Relaxed structures from a DFT study of N2O adsorbed on Ru(0001) precovered with 1.3 cod per nm²

They can include metastable forms and reference structures, such as a clean host or a free molecule. Learned potentials proposed many of the starting structures, and made any amorphous part.

A slab (C16H24N2ORu100), relaxed in rev-vdW-DF2 with the first 50 atoms held:
143
Lattice="13.5531 0 0 -6.7765 11.7373 0 0 0 25" pbc="T T F"
Ru 0 1.565 6
Ru 2.711 1.565 6
Ru 5.421 1.565 6
Ru 8.132 1.565 6
Ru 10.842 1.565 6
Ru -1.355 3.912 6
Ru 1.355 3.912 6
Ru 4.066 3.912 6
Ru 6.777 3.912 6
Ru 9.487 3.912 6
Ru -2.711 6.26 6
Ru 0 6.26 6
Ru 2.711 6.26 6
Ru 5.421 6.26 6
Ru 8.132 6.26 6
Ru -4.066 8.607 6
Ru -1.355 8.607 6
Ru 1.355 8.607 6
Ru 4.066 8.607 6
Ru 6.776 8.607 6
Ru -5.421 10.955 6
Ru -2.711 10.955 6
Ru 0 10.955 6
Ru 2.711 10.955 6
Ru 5.421 10.955 6
Ru 1.355 0.782 8.138
Ru 4.066 0.782 8.138
Ru 6.777 0.782 8.138
Ru 9.487 0.782 8.138
Ru 12.198 0.782 8.138
Ru 0 3.13 8.138
Ru 2.711 3.13 8.138
Ru 5.421 3.13 8.138
Ru 8.132 3.13 8.138
Ru 10.843 3.13 8.138
Ru -1.355 5.477 8.138
Ru 1.355 5.477 8.138
Ru 4.066 5.477 8.138
Ru 6.777 5.477 8.138
Ru 9.487 5.477 8.138
Ru -2.711 7.825 8.138
Ru 0 7.825 8.138
Ru 2.711 7.825 8.138
Ru 5.421 7.825 8.138
Ru 8.132 7.825 8.138
Ru -4.066 10.172 8.138
Ru -1.355 10.172 8.138
Ru 1.355 10.172 8.138
Ru 4.066 10.172 8.138
Ru 6.777 10.172 8.138
Ru 5.429 1.57 10.23
Ru -0.011 1.567 10.268
Ru 2.713 1.571 10.272
Ru 8.122 1.558 10.286
Ru 10.834 1.56 10.273
Ru -1.346 3.912 10.272
Ru 1.361 3.905 10.275
Ru 4.056 3.914 10.292
Ru 6.796 3.917 10.263
Ru 9.498 3.91 10.264
Ru 5.42 6.248 10.258
Ru -2.7 6.251 10.26
Ru 0.008 6.277 10.274
Ru 2.707 6.261 10.263
Ru 8.13 6.263 10.258
Ru -4.079 8.605 10.265
Ru -1.333 8.591 10.26
Ru 1.34 8.593 10.267
Ru 4.079 8.621 10.271
Ru 6.777 8.619 10.271
Ru -5.436 10.937 10.265
Ru -2.708 10.935 10.278
Ru 5.435 10.94 10.269
Ru 0.006 10.956 10.306
Ru 2.707 10.956 10.277
Ru 1.302 0.802 12.329
Ru 4.052 0.752 12.313
Ru 9.45 0.786 12.338
Ru 12.157 0.841 12.324
Ru -0.006 3.131 12.322
Ru 10.87 3.12 12.333
Ru 8.193 3.153 12.326
Ru -1.389 5.417 12.324
Ru 6.791 5.445 12.327
Ru 4.107 5.481 12.317
Ru 9.459 5.463 12.317
Ru -2.72 7.765 12.341
Ru 2.725 7.827 12.34
Ru 5.422 7.797 12.347
Ru 8.181 7.772 12.32
Ru -4.083 10.136 12.346
Ru 1.382 10.238 12.332
Ru 6.787 0.771 12.432
Ru 2.733 3.093 12.425
Ru 5.44 3.241 12.358
Ru 1.362 5.447 12.368
Ru -1.329 10.14 12.359
Ru 4.073 10.218 12.365
Ru 0.02 7.807 12.825
Ru 6.794 10.159 12.822
N 5.343 1.711 13.63
H 1.572 0.761 14.181
H 2.752 7.604 14.194
H 5.267 7.871 14.204
H -2.793 7.976 14.175
H 4.148 9.872 14.245
H -1.612 9.954 14.23
H -4.088 10.51 14.212
N 4.194 1.435 14.342
H 1.603 5.65 14.251
C -1.636 7.795 14.319
C 1.605 7.804 14.34
C 5.999 8.777 14.336
C -5.935 11.599 14.327
O 3.353 2.526 14.372
C 0.886 6.545 14.412
C -0.91 9.046 14.405
C 5.277 10.034 14.415
C -5.222 10.34 14.397
H -2.09 5.809 14.927
H 7.515 7.407 14.927
H 2.021 9.804 14.945
H -0.646 1.241 14.954
C 13.351 0.305 15.338
C -1.505 6.66 15.323
C 7.058 8.331 15.331
C 1.461 8.938 15.343
C -0.057 6.21 15.563
C -5.4 9.379 15.57
C 0.007 9.367 15.581
C 5.46 11.013 15.571
H -0.042 5.121 15.722
H 4.51 11.546 15.733
H -4.445 8.866 15.765
H -0.023 10.451 15.77
H 0.299 0.571 16.29
H -1.99 6.947 16.277
H 6.577 8.04 16.286
H 1.952 8.661 16.298
H 0.347 6.666 16.483
H -0.402 8.879 16.483
H -5.617 9.975 16.473
H 5.651 10.429 16.488

A slab (C16H24N2ORu100), relaxed in rev-vdW-DF2 with the first 50 atoms held:
143
Lattice="13.5531 0 0 -6.7765 11.7373 0 0 0 25" pbc="T T F"
Ru 0 1.565 6
Ru 2.711 1.565 6
Ru 5.421 1.565 6
Ru 8.132 1.565 6
Ru 10.842 1.565 6
Ru -1.355 3.912 6
Ru 1.355 3.912 6
Ru 4.066 3.912 6
Ru 6.777 3.912 6
Ru 9.487 3.912 6
Ru -2.711 6.26 6
Ru 0 6.26 6
Ru 2.711 6.26 6
Ru 5.421 6.26 6
Ru 8.132 6.26 6
Ru -4.066 8.607 6
Ru -1.355 8.607 6
Ru 1.355 8.607 6
Ru 4.066 8.607 6
Ru 6.776 8.607 6
Ru -5.421 10.955 6
Ru -2.711 10.955 6
Ru 0 10.955 6
Ru 2.711 10.955 6
Ru 5.421 10.955 6
Ru 1.355 0.782 8.138
Ru 4.066 0.782 8.138
Ru 6.777 0.782 8.138
Ru 9.487 0.782 8.138
Ru 12.198 0.782 8.138
Ru 0 3.13 8.138
Ru 2.711 3.13 8.138
Ru 5.421 3.13 8.138
Ru 8.132 3.13 8.138
Ru 10.843 3.13 8.138
Ru -1.355 5.477 8.138
Ru 1.355 5.477 8.138
Ru 4.066 5.477 8.138
Ru 6.777 5.477 8.138
Ru 9.487 5.477 8.138
Ru -2.711 7.825 8.138
Ru 0 7.825 8.138
Ru 2.711 7.825 8.138
Ru 5.421 7.825 8.138
Ru 8.132 7.825 8.138
Ru -4.066 10.172 8.138
Ru -1.355 10.172 8.138
Ru 1.355 10.172 8.138
Ru 4.066 10.172 8.138
Ru 6.777 10.172 8.138
Ru 5.428 1.564 10.241
Ru -2.713 6.269 10.247
Ru -0.019 1.559 10.257
Ru 2.716 1.578 10.268
Ru 8.114 1.561 10.29
Ru 10.856 1.556 10.271
Ru -1.345 3.903 10.282
Ru 1.366 3.908 10.277
Ru 4.061 3.914 10.288
Ru 6.792 3.923 10.271
Ru 9.502 3.908 10.276
Ru 0.006 6.259 10.262
Ru 2.712 6.26 10.27
Ru 5.431 6.264 10.275
Ru 8.151 6.268 10.254
Ru -4.074 8.598 10.274
Ru -1.359 8.591 10.278
Ru 1.353 8.607 10.277
Ru 4.072 8.607 10.277
Ru 6.792 8.591 10.295
Ru -5.427 10.949 10.262
Ru -2.71 10.947 10.259
Ru 0.004 10.97 10.299
Ru 2.714 10.951 10.27
Ru 5.423 10.978 10.274
Ru 1.344 0.788 12.314
Ru 4.025 0.764 12.319
Ru 0.021 3.188 12.327
Ru 8.149 3.155 12.313
Ru -1.324 5.468 12.301
Ru 1.365 5.469 12.329
Ru 4.074 5.503 12.339
Ru 6.79 5.461 12.342
Ru 9.502 5.457 12.33
Ru 0.064 7.801 12.325
Ru 2.718 7.839 12.342
Ru 5.381 7.822 12.328
Ru -1.327 10.124 12.341
Ru 4.03 10.114 12.327
Ru -4.081 10.174 12.305
Ru 1.348 10.162 12.331
Ru 6.732 10.169 12.34
Ru 9.454 0.738 12.359
Ru 6.777 0.783 12.43
Ru 2.756 3.125 12.431
Ru 10.889 3.151 12.373
Ru 5.445 3.255 12.364
Ru 8.127 7.85 12.491
Ru -2.658 7.854 12.455
Ru 12.18 0.778 12.829
N 5.32 1.717 13.629
H 1.387 0.658 14.189
H 9.386 0.995 14.188
H 10.536 2.953 14.219
H 9.738 5.084 14.225
H 6.961 10.44 14.241
H -4.084 10.536 14.244
C 0.246 0.839 14.334
C 10.545 0.809 14.331
N 4.169 1.455 14.341
C -2.498 8.983 14.309
H -1.575 9.65 14.338
C 11.268 2.064 14.393
O 3.335 2.561 14.364
C 8.192 6.677 14.395
C 6.281 11.334 14.44
H 7.291 6.018 14.455
C -2.131 7.602 14.545
H -1.041 7.468 14.647
C 7.877 8.053 14.658
H 6.8 8.21 14.81
H 0.656 2.865 14.852
C 9.396 5.922 14.927
C -3.659 9.731 14.934
H 3.326 10.574 14.987
C 0.106 2.009 15.291
C -2.874 6.605 15.422
C 3.901 11.439 15.362
C -1.351 2.41 15.55
C -4.842 8.974 15.538
H -2.165 5.778 15.607
C 5.355 11.017 15.61
H -1.392 3.496 15.729
H -3.234 10.4 15.709
H 9.019 5.285 15.755
H 5.383 9.933 15.804
H -5.518 9.749 15.937
H 0.633 1.784 16.239
H 10.188 0.011 16.307
H -3.055 7.054 16.414
H -4.501 8.42 16.429
H 11.817 1.928 16.465
H 5.758 11.505 16.514

A slab (C16H24N2ORu100), relaxed in rev-vdW-DF2 with the first 50 atoms held:
143
Lattice="13.5531 0 0 -6.7765 11.7373 0 0 0 25" pbc="T T F"
Ru 0 1.565 6
Ru 2.711 1.565 6
Ru 5.421 1.565 6
Ru 8.132 1.565 6
Ru 10.842 1.565 6
Ru -1.355 3.912 6
Ru 1.355 3.912 6
Ru 4.066 3.912 6
Ru 6.777 3.912 6
Ru 9.487 3.912 6
Ru -2.711 6.26 6
Ru 0 6.26 6
Ru 2.711 6.26 6
Ru 5.421 6.26 6
Ru 8.132 6.26 6
Ru -4.066 8.607 6
Ru -1.355 8.607 6
Ru 1.355 8.607 6
Ru 4.066 8.607 6
Ru 6.776 8.607 6
Ru -5.421 10.955 6
Ru -2.711 10.955 6
Ru 0 10.955 6
Ru 2.711 10.955 6
Ru 5.421 10.955 6
Ru 1.355 0.782 8.138
Ru 4.066 0.782 8.138
Ru 6.777 0.782 8.138
Ru 9.487 0.782 8.138
Ru 12.198 0.782 8.138
Ru 0 3.13 8.138
Ru 2.711 3.13 8.138
Ru 5.421 3.13 8.138
Ru 8.132 3.13 8.138
Ru 10.843 3.13 8.138
Ru -1.355 5.477 8.138
Ru 1.355 5.477 8.138
Ru 4.066 5.477 8.138
Ru 6.777 5.477 8.138
Ru 9.487 5.477 8.138
Ru -2.711 7.825 8.138
Ru 0 7.825 8.138
Ru 2.711 7.825 8.138
Ru 5.421 7.825 8.138
Ru 8.132 7.825 8.138
Ru -4.066 10.172 8.138
Ru -1.355 10.172 8.138
Ru 1.355 10.172 8.138
Ru 4.066 10.172 8.138
Ru 6.777 10.172 8.138
Ru 5.428 1.573 10.227
Ru -0.018 1.553 10.26
Ru 2.713 1.571 10.285
Ru 8.123 1.562 10.288
Ru 10.867 1.555 10.279
Ru -1.351 3.909 10.272
Ru 1.374 3.911 10.286
Ru 4.069 3.912 10.281
Ru 6.795 3.917 10.265
Ru 9.491 3.914 10.274
Ru -2.7 6.254 10.261
Ru 0.006 6.281 10.271
Ru 2.702 6.266 10.274
Ru 5.424 6.264 10.265
Ru 8.142 6.266 10.266
Ru -4.072 8.607 10.253
Ru -1.337 8.594 10.264
Ru 1.335 8.594 10.261
Ru 4.081 8.612 10.266
Ru 6.78 8.597 10.281
Ru -2.708 10.935 10.263
Ru -5.427 10.957 10.275
Ru -0.001 10.959 10.294
Ru 2.715 10.96 10.27
Ru 5.421 10.971 10.263
Ru 1.382 0.74 12.317
Ru 4.029 0.731 12.325
Ru 9.404 0.77 12.329
Ru 0.02 3.124 12.338
Ru 8.166 3.158 12.327
Ru -1.389 5.45 12.308
Ru 4.106 5.486 12.32
Ru 6.79 5.486 12.335
Ru 9.47 5.453 12.321
Ru 5.422 7.788 12.323
Ru 8.143 7.833 12.329
Ru -4.087 10.165 12.305
Ru 1.359 10.225 12.315
Ru 4.041 10.198 12.348
Ru 6.797 0.778 12.43
Ru 2.779 3.111 12.416
Ru 10.838 3.147 12.372
Ru 5.45 3.252 12.359
Ru 1.369 5.455 12.358
Ru -2.731 7.78 12.354
Ru 2.742 7.84 12.351
Ru -1.333 10.143 12.362
Ru 6.829 10.171 12.384
Ru 12.196 0.78 12.823
Ru 0.007 7.789 12.826
N 5.347 1.714 13.624
H -0.089 3.251 14.179
H 2.739 7.596 14.209
H -2.81 8.012 14.18
H -1.642 9.972 14.224
H 4.235 10.021 14.179
H 6.495 9.997 14.236
N 4.216 1.458 14.347
C -0.507 2.157 14.324
H 11.179 3.236 14.262
H 1.571 5.645 14.262
C -1.648 7.818 14.317
C 1.591 7.795 14.344
C 4.653 11.114 14.332
C 11.599 2.172 14.422
O 3.375 2.567 14.352
C 0.863 6.545 14.421
C -0.923 9.07 14.392
C 6.102 11.086 14.391
H 2.018 9.785 14.918
H 9.5 0.002 14.965
H 1.45 1.596 14.971
H -2.128 5.852 14.959
C 0.411 1.475 15.324
C -1.526 6.697 15.339
C 1.446 8.939 15.332
C 10.533 0.055 15.357
C -6.676 11.723 15.539
C 10.877 1.528 15.598
C -0.082 6.232 15.578
C -0.001 9.396 15.562
H -0.014 10.485 15.73
H -5.729 11.177 15.67
H 9.949 2.086 15.797
H -0.076 5.145 15.759
H 0.371 2.022 16.288
H -2.002 7.01 16.29
H 1.936 8.674 16.291
H 3.764 11.222 16.307
H 11.511 1.641 16.495
H 0.332 6.694 16.491
H -0.42 8.935 16.473
H 6.297 11.572 16.468

A slab (C16H24N2ORu100), relaxed in rev-vdW-DF2 with the first 50 atoms held:
143
Lattice="13.5531 0 0 -6.7765 11.7373 0 0 0 25" pbc="T T F"
Ru 0 1.565 6
Ru 2.711 1.565 6
Ru 5.421 1.565 6
Ru 8.132 1.565 6
Ru 10.842 1.565 6
Ru -1.355 3.912 6
Ru 1.355 3.912 6
Ru 4.066 3.912 6
Ru 6.777 3.912 6
Ru 9.487 3.912 6
Ru -2.711 6.26 6
Ru 0 6.26 6
Ru 2.711 6.26 6
Ru 5.421 6.26 6
Ru 8.132 6.26 6
Ru -4.066 8.607 6
Ru -1.355 8.607 6
Ru 1.355 8.607 6
Ru 4.066 8.607 6
Ru 6.776 8.607 6
Ru -5.421 10.955 6
Ru -2.711 10.955 6
Ru 0 10.955 6
Ru 2.711 10.955 6
Ru 5.421 10.955 6
Ru 1.355 0.782 8.138
Ru 4.066 0.782 8.138
Ru 6.777 0.782 8.138
Ru 9.487 0.782 8.138
Ru 12.198 0.782 8.138
Ru 0 3.13 8.138
Ru 2.711 3.13 8.138
Ru 5.421 3.13 8.138
Ru 8.132 3.13 8.138
Ru 10.843 3.13 8.138
Ru -1.355 5.477 8.138
Ru 1.355 5.477 8.138
Ru 4.066 5.477 8.138
Ru 6.777 5.477 8.138
Ru 9.487 5.477 8.138
Ru -2.711 7.825 8.138
Ru 0 7.825 8.138
Ru 2.711 7.825 8.138
Ru 5.421 7.825 8.138
Ru 8.132 7.825 8.138
Ru -4.066 10.172 8.138
Ru -1.355 10.172 8.138
Ru 1.355 10.172 8.138
Ru 4.066 10.172 8.138
Ru 6.777 10.172 8.138
Ru -0.002 1.57 10.263
Ru 2.716 1.567 10.272
Ru 5.41 1.56 10.261
Ru 8.141 1.574 10.263
Ru 10.84 1.581 10.268
Ru -1.377 3.902 10.268
Ru 1.355 3.913 10.27
Ru 4.069 3.916 10.257
Ru 6.785 3.919 10.253
Ru 9.502 3.904 10.276
Ru -2.708 6.243 10.265
Ru 0.005 6.26 10.29
Ru 2.718 6.263 10.266
Ru 5.411 6.256 10.27
Ru 8.121 6.275 10.263
Ru -4.069 8.612 10.257
Ru -1.358 8.629 10.254
Ru 1.34 8.617 10.279
Ru 4.067 8.614 10.261
Ru 6.784 8.613 10.276
Ru -2.692 10.941 10.28
Ru -0.017 10.944 10.26
Ru 5.423 10.94 10.27
Ru -5.426 10.963 10.265
Ru 2.713 10.955 10.279
Ru 1.371 0.794 12.315
Ru 4.032 0.817 12.325
Ru 6.745 0.807 12.329
Ru 0.056 3.114 12.318
Ru 8.084 3.119 12.309
Ru 1.337 5.513 12.332
Ru 6.771 5.508 12.315
Ru 9.461 5.497 12.344
Ru -2.712 7.819 12.326
Ru 0.042 7.79 12.323
Ru 2.722 7.837 12.321
Ru 5.422 7.833 12.333
Ru 8.1 7.81 12.318
Ru 4.066 10.125 12.328
Ru 6.781 10.181 12.328
Ru 9.486 0.806 12.36
Ru 12.247 0.778 12.358
Ru 2.666 3.116 12.398
Ru 5.461 3.155 12.369
Ru -1.324 5.445 12.356
Ru 4.045 5.517 12.38
Ru 1.375 10.139 12.371
Ru -4.093 10.198 12.377
Ru 10.839 3.13 12.822
Ru -1.352 10.167 12.82
N 3.348 4.332 13.924
H 9.786 0.641 14.212
H 12.065 0.591 14.183
H 6.95 0.756 14.168
H -1.652 5.548 14.241
H 9.613 5.601 14.202
H -2.894 7.874 14.171
H 1.324 10.495 14.238
C 11.657 1.698 14.318
C 10.021 4.511 14.336
C -2.15 8.775 14.318
H -4.023 9.836 14.256
C -0.549 11.574 14.322
C 10.21 1.714 14.392
O 5.259 3.354 14.424
C -2.083 4.496 14.42
C -2.89 10.019 14.41
C 0.187 10.329 14.401
N 4.131 3.919 14.846
H 4.73 1.21 14.942
H 0.048 2.291 14.946
H 8.066 3.877 14.914
H -0.63 7.407 14.917
C 5.181 0.282 15.329
C -0.985 2.372 15.332
C 9.094 3.817 15.319
C -1.098 8.324 15.321
C 9.463 2.348 15.564
C -1.323 3.849 15.574
C 0.004 9.363 15.568
C -2.699 10.984 15.573
H -0.388 4.408 15.737
H 0.956 8.84 15.748
H 8.543 1.776 15.76
H -3.648 11.511 15.756
H 5.672 0.573 16.279
H -1.001 1.802 16.283
H 9.071 4.38 16.274
H -1.585 8.033 16.273
H 10.088 2.246 16.468
H -1.923 3.969 16.493
H -0.208 9.953 16.476
H -2.491 10.39 16.481

A slab (C16H24N2ORu100), relaxed in rev-vdW-DF2 with the first 50 atoms held:
143
Lattice="13.5531 0 0 -6.7765 11.7373 0 0 0 25" pbc="T T F"
Ru 0 1.565 6
Ru 2.711 1.565 6
Ru 5.421 1.565 6
Ru 8.132 1.565 6
Ru 10.842 1.565 6
Ru -1.355 3.912 6
Ru 1.355 3.912 6
Ru 4.066 3.912 6
Ru 6.777 3.912 6
Ru 9.487 3.912 6
Ru -2.711 6.26 6
Ru 0 6.26 6
Ru 2.711 6.26 6
Ru 5.421 6.26 6
Ru 8.132 6.26 6
Ru -4.066 8.607 6
Ru -1.355 8.607 6
Ru 1.355 8.607 6
Ru 4.066 8.607 6
Ru 6.776 8.607 6
Ru -5.421 10.955 6
Ru -2.711 10.955 6
Ru 0 10.955 6
Ru 2.711 10.955 6
Ru 5.421 10.955 6
Ru 1.355 0.782 8.138
Ru 4.066 0.782 8.138
Ru 6.777 0.782 8.138
Ru 9.487 0.782 8.138
Ru 12.198 0.782 8.138
Ru 0 3.13 8.138
Ru 2.711 3.13 8.138
Ru 5.421 3.13 8.138
Ru 8.132 3.13 8.138
Ru 10.843 3.13 8.138
Ru -1.355 5.477 8.138
Ru 1.355 5.477 8.138
Ru 4.066 5.477 8.138
Ru 6.777 5.477 8.138
Ru 9.487 5.477 8.138
Ru -2.711 7.825 8.138
Ru 0 7.825 8.138
Ru 2.711 7.825 8.138
Ru 5.421 7.825 8.138
Ru 8.132 7.825 8.138
Ru -4.066 10.172 8.138
Ru -1.355 10.172 8.138
Ru 1.355 10.172 8.138
Ru 4.066 10.172 8.138
Ru 6.777 10.172 8.138
Ru 1.364 3.915 10.244
Ru -0.005 1.573 10.28
Ru 2.711 1.557 10.267
Ru 5.425 1.575 10.271
Ru 8.154 1.559 10.263
Ru 10.819 1.559 10.273
Ru -1.341 3.918 10.279
Ru 4.061 3.923 10.257
Ru 6.76 3.924 10.253
Ru 9.493 3.91 10.267
Ru -2.713 6.26 10.271
Ru 0.012 6.26 10.288
Ru 2.705 6.255 10.28
Ru 5.416 6.261 10.289
Ru 8.136 6.26 10.271
Ru -4.068 8.613 10.274
Ru -1.355 8.607 10.271
Ru 1.35 8.618 10.28
Ru 4.072 8.611 10.267
Ru 6.777 8.608 10.28
Ru -5.415 10.956 10.274
Ru -2.712 10.954 10.27
Ru 0.005 10.967 10.277
Ru 2.713 10.98 10.264
Ru 5.421 10.966 10.27
Ru 1.341 0.756 12.326
Ru 4.094 0.775 12.325
Ru 6.709 0.785 12.325
Ru 12.274 0.783 12.328
Ru 0.019 3.13 12.349
Ru 2.734 3.104 12.327
Ru 5.412 3.123 12.306
Ru -1.396 5.505 12.319
Ru 6.826 5.471 12.317
Ru 9.493 5.504 12.329
Ru -2.708 7.825 12.336
Ru 2.69 7.829 12.312
Ru 5.455 7.837 12.338
Ru 8.14 7.826 12.338
Ru -0.034 7.852 12.329
Ru -4.061 10.18 12.341
Ru -1.373 10.174 12.33
Ru 6.809 10.178 12.329
Ru 10.872 3.141 12.37
Ru 8.106 3.156 12.353
Ru 1.305 10.199 12.371
Ru 4.126 10.194 12.352
Ru 1.341 5.503 12.462
Ru 4.104 5.516 12.478
Ru 9.495 0.791 12.821
H 2.813 2.69 14.209
H 8.294 3.308 14.192
H 10.559 3.251 14.24
H 2.581 8.134 14.248
H 3.93 10.03 14.178
H 1.601 10.075 14.233
C 8.684 2.203 14.32
H 0.351 3.656 14.348
C 1.273 4.316 14.314
C 3.504 11.122 14.322
C 10.132 2.183 14.399
C 4.161 6.582 14.394
H 5.068 7.242 14.438
C 2.055 11.133 14.396
C 4.493 5.197 14.604
C 0.935 5.691 14.594
H 5.575 5.033 14.722
H -0.147 5.851 14.712
H 6.735 1.622 14.943
C 2.442 3.54 14.891
C 2.971 7.331 14.961
H 5.446 11.688 14.971
C 11.188 0.052 15.345
C 7.768 1.53 15.328
C 3.696 4.218 15.452
C 1.722 6.626 15.497
C 8.088 0.046 15.56
C 10.871 1.538 15.567
H 11.813 2.084 15.734
H 2.026 2.896 15.694
H 4.381 3.388 15.699
H 0.371 11.235 15.727
H 1.029 7.437 15.783
H 3.361 7.985 15.77
N 9.589 5.261 15.853
N -3.202 6.1 15.946
O -2.404 6.977 16.009
H 7.794 2.092 16.283
H 4.373 11.231 16.302
H 3.452 4.693 16.419
H 1.97 6.107 16.44
H 10.263 1.678 16.478
H 1.919 11.654 16.474

A slab (C16H24N2ORu100), relaxed in rev-vdW-DF2 with the first 50 atoms held:
143
Lattice="13.5531 0 0 -6.7765 11.7373 0 0 0 25" pbc="T T F"
Ru 0 1.565 6
Ru 2.711 1.565 6
Ru 5.421 1.565 6
Ru 8.132 1.565 6
Ru 10.842 1.565 6
Ru -1.355 3.912 6
Ru 1.355 3.912 6
Ru 4.066 3.912 6
Ru 6.777 3.912 6
Ru 9.487 3.912 6
Ru -2.711 6.26 6
Ru 0 6.26 6
Ru 2.711 6.26 6
Ru 5.421 6.26 6
Ru 8.132 6.26 6
Ru -4.066 8.607 6
Ru -1.355 8.607 6
Ru 1.355 8.607 6
Ru 4.066 8.607 6
Ru 6.776 8.607 6
Ru -5.421 10.955 6
Ru -2.711 10.955 6
Ru 0 10.955 6
Ru 2.711 10.955 6
Ru 5.421 10.955 6
Ru 1.355 0.782 8.138
Ru 4.066 0.782 8.138
Ru 6.777 0.782 8.138
Ru 9.487 0.782 8.138
Ru 12.198 0.782 8.138
Ru 0 3.13 8.138
Ru 2.711 3.13 8.138
Ru 5.421 3.13 8.138
Ru 8.132 3.13 8.138
Ru 10.843 3.13 8.138
Ru -1.355 5.477 8.138
Ru 1.355 5.477 8.138
Ru 4.066 5.477 8.138
Ru 6.777 5.477 8.138
Ru 9.487 5.477 8.138
Ru -2.711 7.825 8.138
Ru 0 7.825 8.138
Ru 2.711 7.825 8.138
Ru 5.421 7.825 8.138
Ru 8.132 7.825 8.138
Ru -4.066 10.172 8.138
Ru -1.355 10.172 8.138
Ru 1.355 10.172 8.138
Ru 4.066 10.172 8.138
Ru 6.777 10.172 8.138
Ru -0.019 1.56 10.269
Ru 2.725 1.572 10.27
Ru 5.422 1.554 10.274
Ru 8.115 1.57 10.263
Ru 10.855 1.556 10.274
Ru -1.361 3.908 10.282
Ru 1.356 3.904 10.271
Ru 4.064 3.91 10.265
Ru 6.775 3.918 10.276
Ru 9.484 3.905 10.263
Ru -2.707 6.271 10.271
Ru 0 6.281 10.261
Ru 2.706 6.267 10.274
Ru 5.429 6.256 10.269
Ru 8.127 6.257 10.266
Ru -4.062 8.608 10.265
Ru -1.34 8.598 10.262
Ru 1.332 8.598 10.27
Ru 4.065 8.603 10.277
Ru 6.772 8.605 10.27
Ru -5.43 10.951 10.27
Ru -2.722 10.962 10.253
Ru 0.004 10.955 10.262
Ru 2.721 10.956 10.281
Ru 5.421 10.975 10.272
Ru 4.06 0.769 12.325
Ru 6.784 0.815 12.32
Ru 5.415 3.117 12.338
Ru 8.108 3.148 12.329
Ru 2.75 3.154 12.325
Ru 10.813 3.192 12.327
Ru 4.092 5.467 12.325
Ru 6.785 5.479 12.336
Ru 9.478 5.46 12.325
Ru -2.78 7.813 12.327
Ru 2.783 7.814 12.325
Ru 5.415 7.802 12.335
Ru 8.144 7.835 12.331
Ru 6.82 10.102 12.33
Ru -4.072 10.159 12.312
Ru 1.387 0.741 12.359
Ru 9.457 0.796 12.354
Ru -0.024 3.119 12.362
Ru -1.402 5.501 12.361
Ru 1.407 5.47 12.351
Ru 4.105 10.146 12.368
Ru -1.382 10.197 12.355
Ru 1.36 10.163 12.351
Ru 12.201 0.781 12.824
Ru 0.017 7.82 12.825
H 9.449 0.594 14.207
H 1.459 0.987 14.185
H 0.275 2.935 14.216
H -1.089 5.346 14.225
H 1.212 5.315 14.186
H -1.212 10.326 14.197
H 1.058 10.263 14.242
C 0.298 0.786 14.318
C 10.599 0.787 14.336
C 0.791 6.407 14.329
C -0.817 9.222 14.322
H 3.859 10.371 14.25
C -0.441 2.031 14.393
C -0.658 6.411 14.396
C 0.63 9.202 14.413
C 4.559 11.276 14.418
H 10.168 2.787 14.922
H -2.771 8.623 14.916
H -6.02 10.546 14.947
H 2.731 6.997 14.961
C 10.738 1.931 15.328
C 1.699 7.077 15.349
C -1.743 8.538 15.315
C 6.947 11.4 15.334
C -1.36 2.356 15.568
C -1.416 7.057 15.553
C 1.359 8.553 15.587
C 5.499 10.951 15.575
H -2.355 6.506 15.713
H 5.486 9.863 15.744
H -1.33 3.44 15.762
H 2.289 9.109 15.786
H 10.244 1.662 16.284
H 1.682 6.508 16.3
H -1.741 9.098 16.272
H -6.123 11.699 16.286
H -0.953 1.87 16.472
H -0.818 6.932 16.473
H 0.731 8.67 16.488
H 5.094 11.415 16.492
N -4.057 8.102 18.146
N -4.87 8.871 18.334
O 7.83 9.676 18.531
